formula	space group	case	functional	remark	result	experiment
rhombohedral Y$_5$Ga$_2$N$_7$	R3m	with the lattice vectors of In$_5$Ga$_2$N$_7$	DFT (PBEsol)	doubtful	orientationally averaged effective hole mass (harmonic average) 5.774 m_0	-
ScInAl2O6	P-3m1	-	DFT (PBEsol)	-	orientationally averaged effective hole mass (harmonic average) 1.560 m_0; Voigt–Reuss–Hill shear modulus 97.19 GPa; aggregate Young's modulus Y (VRH) 251.2 GPa; stiffness matrix element C11 311.5 GPa; stiffness matrix element C12 150.2 GPa	-
AlInN2	P-4m2	-	PW91	-	orientationally averaged effective hole mass (harmonic average) 0.327 m_0	-
rhombohedral CaAl$_2$ZrO$_6$	R32	-	DFT (PBE)	-	orientationally averaged effective hole mass (harmonic average) 0.982 m_0	-
K2Na3F5	I4/mmm	-	DFT (PBE)	doubtful	orientationally averaged effective hole mass (harmonic average) 4.207 m_0	-
TiSiO4	P-3m1	at 4 GPa	DFT (PBE)	-	orientationally averaged effective hole mass (harmonic average) 1.133 m_0	-
hexagonal Be$_2$YN$_2$Cl	P-6m2	-	r2SCAN meta-GGA	doubtful	orientationally averaged effective hole mass (harmonic average) 1.197 m_0	-
hexagonal MoWS$_2$Se$_2$	P-6m2	+1.5% biaxial strain parallel to (0001)	PBE+D3(BJ)	-	orientationally averaged effective hole mass (harmonic average) 0.700 m_0; E(ε) − E(0) 6.314 meV per atom; mean in-plane stress (negative in compression) 3.694 GPa	-
MgZnSi2O6	R3	-	DFT (PBE)	doubtful	orientationally averaged effective hole mass (harmonic average) 2.453 m_0	-
baddeleyite-type hafnium(IV) oxide	-	uniaxial strain ε = -1% along [001]	optB88-vdW	-	orientationally averaged effective hole mass (harmonic average) 2.299 m_0	-
cubic strontium metavanadate (SrV$_2$O$_6$)	Fm-3m	-	r2SCAN meta-GGA	doubtful: the gap is so narrow that the bands may be inverted	orientationally averaged effective hole mass (harmonic average) 1.125 m_0	-
ScAlO3	R3c	-	DFT (PBE)	-	orientationally averaged effective hole mass (harmonic average) 1.103 m_0; Voigt–Reuss–Hill shear modulus 98.37 GPa; aggregate Young's modulus Y (VRH) 249.2 GPa; stiffness matrix element C11 363.6 GPa; stiffness matrix element C12 164.2 GPa	ScAlO3 (perovskite, Pnma): shear modulus 140 GPa (isotropic aggregate)
monoclinic CsH$_2$PO$_3$Te	Cm	-	r2SCAN meta-GGA	doubtful	orientationally averaged effective hole mass (harmonic average) 1.385 m_0	-
GaIn2P2As	P3m1	-	DFT-LDA	-	orientationally averaged effective hole mass (harmonic average) 0.090 m_0	-
trigonal Al$_5$BN$_6$	P3m1	at 10 GPa	r2SCAN meta-GGA	-	orientationally averaged effective hole mass (harmonic average) 0.864 m_0	-
cubic Sr$_2$SnTiO$_6$	Fm-3m	at 10 GPa	DFT (PBEsol)	-	orientationally averaged effective hole mass (harmonic average) 1.032 m_0	-
orthorhombic Sc$_2$AlInN$_4$	Imma	62% unlike-species pairs, Imma ordering	DFT (PBEsol)	-	orientationally averaged effective hole mass (harmonic average) 0.531 m_0; total energy with respect to the P2/m-ordered phase 17.09 meV per atom	-
trigonal CaZn$_2$N$_2$	P-3m1	with the lattice vectors of SrZn$_2$N$_2$	DFT-LDA	doubtful: the gap is so narrow that the bands may be inverted	orientationally averaged effective hole mass (harmonic average) 0.122 m_0	-
La2ScTaO7	Cmmm	-	SCAN	-	orientationally averaged effective hole mass (harmonic average) 1.329 m_0	-
orthorhombic Na$_2$In$_2$O$_3$Se	Imm2	-	DFT (PBE)	doubtful: the gap is so narrow that the bands may be inverted	orientationally averaged effective hole mass (harmonic average) 3.284 m_0	-
orthorhombic Sn$_2$ZrTiO$_6$	Amm2	-	DFT (PBE)	doubtful	orientationally averaged effective hole mass (harmonic average) 0.571 m_0	-
In3BN4	P3m1	-	r2SCAN meta-GGA	-	orientationally averaged effective hole mass (harmonic average) 0.172 m_0	-
beta-trisilicon tetranitride	-	[0001] axis strained by +1.5%, remaining dimensions unchanged	GFN1-xTB (tight binding)	-	orientationally averaged effective hole mass (harmonic average) 1.686 m_0; E(ε) − E(0) 2.933 meV per atom; uniaxial stress (+ tensile, − compressive) 5.457 GPa	-
InGaO3	C2/m	-	DFT (PBE)	doubtful	orientationally averaged effective hole mass (harmonic average) 0.606 m_0	-